Within r2SCAN+rVV10, single Au atom on suspended pristine single-layer 1H-WSe2, 6% biaxial tension applied (where it lands, in a periodic sheet of 81 atoms) is found to have a highest occupied molecular orbital (HOMO) energy with respect to the vacuum on the atom's side of the sheet of -5.04 eV and an E_LUMO vs. vacuum level on the side with the atom of -4.62 eV. Within HSE06+rVV10 on r2SCAN+rVV10 geometries, one iron atom on free-standing monolayer 1H-WS2 with oxygen in place of one sulfur of the upper face (where it lands from above, in a periodic sheet of 81 atoms) is found to have a highest occupied molecular orbital (HOMO) energy with respect to the vacuum on the atom's side of the sheet of -4.32 eV and an E_LUMO vs. vacuum level on the side with the atom of -3.83 eV. Na single atom + 21.8° 5/7 tilt GB (N-N bonds) in free-standing h-BN monolayer (where it lands from above, in a periodic sheet of 96 atoms) was studied in r2SCAN+rVV10 (remark: the cell has a second, opposite boundary), where its highest occupied molecular orbital (HOMO) energy with respect to the vacuum on the atom's side of the sheet equals -3.13 eV and its E_LUMO vs. vacuum level on the side with the atom equals -2.11 eV. Within HSE06+rVV10 on r2SCAN+rVV10 geometries, single Ir atom on freestanding pristine monolayer 1T-PtSe2 (where it lands, in a periodic sheet of 48 atoms) is found to have a highest occupied molecular orbital (HOMO) energy with respect to the vacuum on the atom's side of the sheet of -5.57 eV and an E_LUMO vs. vacuum level on the side with the atom of -4.97 eV. one Sb atom on free-standing pristine monolayer GaS (where it lands, in a periodic sheet of 64 atoms) was studied in r2SCAN+rVV10, where its highest occupied molecular orbital (HOMO) energy with respect to the vacuum on the atom's side of the sheet equals -5.61 eV and its E_LUMO vs. vacuum level on the side with the atom equals -3.71 eV. one W atom on free-standing monolayer 1H-MoTe2 with one Te vacancy in the upper face (where it lands from above, in a periodic sheet of 62 atoms) was studied in HSE06+rVV10 on r2SCAN+rVV10 geometries, where its highest occupied molecular orbital (HOMO) energy with respect to the vacuum on the atom's side of the sheet equals -5.05 eV and its E_LUMO vs. vacuum level on the side with the atom equals -4.10 eV. Within HSE06+rVV10 on r2SCAN+rVV10 geometries, Pd single atom + 21.8° 5/7 tilt GB (N-N bonds) in free-standing h-BN monolayer (where it lands from above, in a periodic sheet of 96 atoms) (remark: the cell has a second, opposite boundary) is found to have a highest occupied molecular orbital (HOMO) energy with respect to the vacuum on the atom's side of the sheet of -5.33 eV and an E_LUMO vs. vacuum level on the side with the atom of -2.28 eV. single Mo atom on free-standing monolayer 1H-WSe2 with a V_WSe3 vacancy complex (one W and three neighbouring Se, cut from the upper face) (where it lands from above, in a periodic sheet of 77 atoms) was studied in r2SCAN+rVV10, where its highest occupied molecular orbital (HOMO) energy with respect to the vacuum on the atom's side of the sheet equals -5.11 eV and its E_LUMO vs. vacuum level on the side with the atom equals -4.53 eV. Within r2SCAN+rVV10, one tin atom on a suspended hexagonal BN single layer with one boron monovacancy (where it lands, in a periodic sheet of 71 atoms) is found to have a highest occupied molecular orbital (HOMO) energy with respect to the vacuum on the atom's side of the sheet of -5.74 eV and an E_LUMO vs. vacuum level on the side with the atom of -4.63 eV. Within r2SCAN+rVV10, single Ca atom on freestanding pristine monolayer 1H-WSe2 (where it lands, in a periodic sheet of 81 atoms) (remark: the spin state depends on the k-mesh) is found to have a highest occupied molecular orbital (HOMO) energy with respect to the vacuum on the atom's side of the sheet of -3.45 eV and an E_LUMO vs. vacuum level on the side with the atom of -3.36 eV. Within HSE06+rVV10 on r2SCAN+rVV10 geometries, one Pt atom on free-standing monolayer h-BN with a single B vacancy, at 2% biaxial tension (where it lands, in a periodic sheet of 71 atoms) is found to have a highest occupied molecular orbital (HOMO) energy with respect to the vacuum on the atom's side of the sheet of -5.02 eV and an E_LUMO vs. vacuum level on the side with the atom of -3.47 eV. Within HSE06+rVV10 on r2SCAN+rVV10 geometries, one Ta atom on free-standing monolayer 1H-WS2 with two neighbouring S vacancies in the upper face (where it lands from above, in a periodic sheet of 79 atoms) is found to have a highest occupied molecular orbital (HOMO) energy with respect to the vacuum on the atom's side of the sheet of -5.09 eV and an E_LUMO vs. vacuum level on the side with the atom of -4.23 eV. single Pb atom on freestanding pristine monolayer InSe (where it lands, in a periodic sheet of 64 atoms) was studied in HSE06+rVV10 on r2SCAN+rVV10 geometries, where its highest occupied molecular orbital (HOMO) energy with respect to the vacuum on the atom's side of the sheet equals -5.02 eV and its E_LUMO vs. vacuum level on the side with the atom equals -3.64 eV. Within r2SCAN+rVV10, Ru adatom on pristine freestanding monolayer h-BN (where it lands, in a periodic sheet of 72 atoms) is found to have a highest occupied molecular orbital (HOMO) energy with respect to the vacuum on the atom's side of the sheet of -4.10 eV and an E_LUMO vs. vacuum level on the side with the atom of -2.73 eV. an Al adatom on monolayer 1H-MoS2 (free-standing, one S vacancy in the upper face) under 4% biaxial tension (where it lands from above, in a periodic sheet of 80 atoms) was studied in r2SCAN+rVV10, where its highest occupied molecular orbital (HOMO) energy with respect to the vacuum on the atom's side of the sheet equals -5.70 eV and its E_LUMO vs. vacuum level on the side with the atom equals -5.45 eV. Within HSE06+rVV10 on r2SCAN+rVV10 geometries, one vanadium atom on free-standing monolayer 1H-WS2 with a vacancy of one tungsten and all its six sulfur neighbours (where it lands, in a periodic sheet of 74 atoms) is found to have a highest occupied molecular orbital (HOMO) energy with respect to the vacuum on the atom's side of the sheet of -5.96 eV and an E_LUMO vs. vacuum level on the side with the atom of -5.30 eV. Within HSE06+rVV10 on r2SCAN+rVV10 geometries, single Li atom on free-standing monolayer 1H-WS2 with a V_WS3 vacancy complex (one W and three neighbouring S, cut from the upper face) (where it lands from above, in a periodic sheet of 77 atoms) is found to have a highest occupied molecular orbital (HOMO) energy with respect to the vacuum on the atom's side of the sheet of -5.36 eV and an E_LUMO vs. vacuum level on the side with the atom of -4.60 eV. Within HSE06+rVV10 on r2SCAN+rVV10 geometries, single Ru atom on free-standing monolayer 1H-WS2 with a V_WS3 vacancy complex (one W and three neighbouring S, cut from the upper face) (where it lands from above, in a periodic sheet of 77 atoms) is found to have a highest occupied molecular orbital (HOMO) energy with respect to the vacuum on the atom's side of the sheet of -5.87 eV and an E_LUMO vs. vacuum level on the side with the atom of -5.03 eV. single Ag atom on freestanding pristine monolayer 1T-ZrS2 (where it lands, in a periodic sheet of 48 atoms) was studied in r2SCAN+rVV10 (remark: the spin state depends on the k-mesh), where its highest occupied molecular orbital (HOMO) energy with respect to the vacuum on the atom's side of the sheet equals -5.01 eV and its E_LUMO vs. vacuum level on the side with the atom equals -4.92 eV. Within HSE06+rVV10 on r2SCAN+rVV10 geometries, Cs adatom on free-standing 1H-WSe2 monolayer with a W monovacancy (where it lands from above, in a periodic sheet of 80 atoms) is found to have a highest occupied molecular orbital (HOMO) energy with respect to the vacuum on the atom's side of the sheet of -4.22 eV and an E_LUMO vs. vacuum level on the side with the atom of -3.53 eV. one Cr atom on a substrate-free 1H-WS2 single layer with an isolated S vacancy in the upper atomic plane of S (where it lands from above, in a periodic sheet of 80 atoms) was studied in r2SCAN+rVV10, where its highest occupied molecular orbital (HOMO) energy with respect to the vacuum on the atom's side of the sheet equals -5.07 eV and its E_LUMO vs. vacuum level on the side with the atom equals -4.48 eV. single Cu atom on freestanding 1T-HfSe2 monolayer with one Se vacancy in the top Se layer (where it lands from above, in a periodic sheet of 47 atoms) was studied in HSE06+rVV10 on r2SCAN+rVV10 geometries (remark: the spin state depends on the k-mesh), where its highest occupied molecular orbital (HOMO) energy with respect to the vacuum on the atom's side of the sheet equals -4.99 eV and its E_LUMO vs. vacuum level on the side with the atom equals -4.70 eV. single Co atom on freestanding 1T-HfSe2 monolayer with two Se vacancies at nearest sites on opposite faces (where it lands, in a periodic sheet of 46 atoms) was studied in r2SCAN+rVV10 (remark: the spin state depends on the k-mesh), where its highest occupied molecular orbital (HOMO) energy with respect to the vacuum on the atom's side of the sheet equals -4.98 eV and its E_LUMO vs. vacuum level on the side with the atom equals -4.83 eV. Within HSE06+rVV10 on r2SCAN+rVV10 geometries, Ni on free-standing 1L h-BN with a V_B whose 3 under-coordinated rim atoms are replaced by O (where it lands, in a periodic sheet of 71 atoms) is found to have a highest occupied molecular orbital (HOMO) energy with respect to the vacuum on the atom's side of the sheet of -3.52 eV and an E_LUMO vs. vacuum level on the side with the atom of -1.76 eV. single In atom on freestanding pristine monolayer 1T-HfS2 (where it lands, in a periodic sheet of 48 atoms) was studied in r2SCAN+rVV10 (remark: the spin state depends on the k-mesh), where its highest occupied molecular orbital (HOMO) energy with respect to the vacuum on the atom's side of the sheet equals -4.69 eV and its E_LUMO vs. vacuum level on the side with the atom equals -4.62 eV. one In atom on a free-standing trigonal-prismatic (1H) WSe2 monolayer lacking one Se atom in the upper face and the Se atom directly beneath it (where it lands, in a periodic sheet of 79 atoms) was studied in HSE06+rVV10 on r2SCAN+rVV10 geometries, where its highest occupied molecular orbital (HOMO) energy with respect to the vacuum on the atom's side of the sheet equals -4.85 eV and its E_LUMO vs. vacuum level on the side with the atom equals -4.03 eV. Within r2SCAN+rVV10, single Sn atom on free-standing monolayer 1H-MoS2 with a V_MoS3 vacancy complex (one Mo and three neighbouring S, cut from the upper face) (where it lands from above, in a periodic sheet of 77 atoms) is found to have a highest occupied molecular orbital (HOMO) energy with respect to the vacuum on the atom's side of the sheet of -5.48 eV and an E_LUMO vs. vacuum level on the side with the atom of -5.08 eV. Within r2SCAN+rVV10, one Ti atom on free-standing pristine monolayer 1H-WS2 (where it lands, in a periodic sheet of 81 atoms) is found to have a highest occupied molecular orbital (HOMO) energy with respect to the vacuum on the atom's side of the sheet of -3.85 eV and an E_LUMO vs. vacuum level on the side with the atom of -3.51 eV. one Ru atom on a substrate-free 1H-MoS2 single layer with an isolated S vacancy in the upper atomic plane of S (where it lands from above, in a periodic sheet of 80 atoms) was studied in r2SCAN+rVV10, where its highest occupied molecular orbital (HOMO) energy with respect to the vacuum on the atom's side of the sheet equals -5.37 eV and its E_LUMO vs. vacuum level on the side with the atom equals -4.35 eV. Within HSE06+rVV10 on r2SCAN+rVV10 geometries, single Bi atom on freestanding pristine monolayer GaSe (where it lands, in a periodic sheet of 64 atoms) is found to have a highest occupied molecular orbital (HOMO) energy with respect to the vacuum on the atom's side of the sheet of -5.48 eV and an E_LUMO vs. vacuum level on the side with the atom of -3.46 eV. Within HSE06+rVV10 on r2SCAN+rVV10 geometries, free-standing monolayer 1H-MoS2 with three empty S columns encircling one ring and one adsorbed Na atom (where it lands, in a periodic sheet of 75 atoms) is found to have a highest occupied molecular orbital (HOMO) energy with respect to the vacuum on the atom's side of the sheet of -5.55 eV and an E_LUMO vs. vacuum level on the side with the atom of -4.60 eV. one calcium atom on a suspended hexagonal BN single layer with one nitrogen monovacancy (where it lands from above, in a periodic sheet of 71 atoms) was studied in r2SCAN+rVV10, where its highest occupied molecular orbital (HOMO) energy with respect to the vacuum on the atom's side of the sheet equals -3.38 eV and its E_LUMO vs. vacuum level on the side with the atom equals -2.36 eV.